Computed values

[r²SCAN] Mn4SnO8 [C2/m, #12], neutral O monovacancy (site 1 of 3), 26-atom cell (remark: not the ground state): calculated width of the largest electronic gap close to EF = 0.601 eV, calculated occupied-unoccupied gap = 0.601 eV
[DD-r2SCANH] ScIn2AlN4 [P2/m, #10]: calculated width of the largest electronic gap close to EF = 2.324 eV, calculated occupied-unoccupied gap = 2.324 eV
[DSH] PbPdF4 [I4/mcm, #140], neutral Pd monovacancy, 24-atom cell: calculated width of the largest electronic gap close to EF = 4.153 eV, calculated occupied-unoccupied gap = 4.153 eV
[M05-2X] cubic MgZrF6: calculated width of the largest electronic gap close to EF = 13.29 eV, calculated occupied-unoccupied gap = 13.29 eV